Computed values

Q: What does DFT (r2SCAN) give for NdCuSe2 in P21/c?
A: The B0 is 68 GPa.

Q: What does r2SCAN+U give for TiMn2NiLi2O8 in C2/m, #12?
A: The theoretical Eg (direct) is 1.53 eV.

Q: What does DFT (r2SCAN) give for Ag2Pd5Y in I4/mmm, #139?
A: The real relative permittivity (n² − k²) at 633 nm is -2.2 and the optical dielectric constant (imaginary part, 633 nm) is 21.

Q: What does DFT (r2SCAN) give for cubic CuLaO3?
A: The B0 is 194 GPa.

Q: What does DFT (r2SCAN) give for ScIrAs in P-62m?
A: The L* value is 72, the CIE 1976 a* coordinate is 2, the CIELAB b* (+ yellow, − blue) is 1 and the CIELAB chroma C* is 2.

Q: What does r2SCAN+U give for W2VTlO8 in P-3m1, #164?
A: The mean Bader charge on thallium atoms is 0.86 e, the mean Bader charge on vanadium atoms is 2.10 e, the mean Bader charge on tungsten atoms is 3.01 e and the mean Bader charge on oxygen atoms is -1.12 e.

Q: What does DFT (r2SCAN) give for TiCu2Zn in P4/mmm?
A: The interband ε2 at 0.5 eV is 49, the interband ε2 at 0.75 eV is 40, the interband ε2 at 1 eV is 25, the interband ε2 at 1.25 eV is 15, the interband ε2 at 1.5 eV is 10 and the interband ε2 at 2 eV is 8.7.

Task: estimate the DFT (r2SCAN) result for Hf3ZrSi2 in Fmm2.
Answer: mean Bader charge on hafnium atoms 0.77 e, mean Bader charge on zirconium atoms 1.01 e and mean Bader charge on silicon atoms -1.67 e

Task: estimate the DFT (r2SCAN) result for In2FeZr6 in P-62m, #189.
Answer: shear modulus G 48.1 GPa, Young's modulus of elasticity 124 GPa, Poisson ratio (ν) 0.29, density ρ 7.08 g/cm^3, K 97.4 GPa and universal elastic anisotropy index 0.06

Task: estimate the DFT (r2SCAN) result for CaOHCl in P6_3mc, #186.
Answer: VB1–VB2 splitting 0.00 eV

Q: What does DFT (r2SCAN) give for Ga2Pt8As in P4/mmm, #123?
A: The B0 is 224 GPa.

Q: What does r2SCAN+U give for Fe3La2CaO9 in Pnma, #62?
A: The spacing between the uppermost valence band and the next one of like spin is 0.05 eV.

Task: estimate the DFT (r2SCAN) result for GaAuSc2 in P4/mmm, #123.
Answer: intensity reflection coefficient at 450 nm 45 %, intensity reflection coefficient at 550 nm 51 %, intensity reflection coefficient at 633 nm 54 % and intensity reflection coefficient at 650 nm 55 %

Q: What does r2SCAN+rVV10 give for ThNaRbSe3 in P2_1/m, #11?
A: The average Bader volume of Rb is 27.6 Å^3, the average Bader volume of Na is 10.5 Å^3, the average Bader volume of Th is 22.6 Å^3 and the average Bader volume of Se is 40.8 Å^3.

Task: estimate the DFT (r2SCAN) result for Zn2Au6Ge in C2/m, #12.
Answer: mean Bader charge on gold atoms -0.31 e, mean Bader charge on zinc atoms 0.67 e and mean Bader charge on germanium atoms 0.52 e

Task: estimate the DFT (r2SCAN) result for Al5AuFe4 in P4/mmm, #123.
Answer: maximum sphere-projected spin moment 2.17 μB

Q: What does DFT (r2SCAN) give for PtAu6In in Amm2?
A: The principal component of the electric field gradient at the indium site is 4.13 ×10²¹ V/m², the EFG asymmetry parameter η at the In site is 0.87, the modulus of the indium nuclear quadrupole coupling e²Qq/h is 77.0 MHz and the max. NQR freq. (In) is 12.0 MHz.

Task: estimate the DFT (r2SCAN) result for Al2MnY6 in P-62m, #189.
Answer: Y–Mn nearest-neighbor distance 2.95 Å and Y–Al nearest-neighbor distance 3.23 Å

Q: What does DFT (r2SCAN) give for Zn2Ag2Sr in I4/mmm, #139?
A: The density of electronic states at εF is 0.47 per eV per atom.

Task: estimate the DFT (r2SCAN) result for ScGa5 in Cmmm.
Answer: density of electronic states at εF 0.48 per eV per atom

Q: What does r2SCAN+U give for Np2BaRb2O7 in I4/mmm, #139?
A: The Np spin moment magnitude (with SOC) is 1.63 μB.

Task: estimate the r2SCAN+rVV10 result for NiBaSb2 in Cmcm, #63.
Answer: small-sphere absorption in water over the 400–700 nm range 20 μm²/μm³ and small-sphere absorption in water over the 700–1350 nm range 7.6 μm²/μm³

Task: estimate the r2SCAN+rVV10 result for C8H12O2 in P-1, #2.
Answer: H–O nearest-neighbor distance 1.01 Å, C–H nearest-neighbor distance 1.09 Å and C–O nearest-neighbor distance 1.23 Å

Task: estimate the DFT (r2SCAN) result for NbCrP in Pnma.
Answer: Nb 4d PDOS at EF (states/eV/Nb atom) 0.40, Cr 3d PDOS at EF (states/eV/Cr atom) 0.57 and P 3p PDOS at EF (states/eV/P atom) 0.044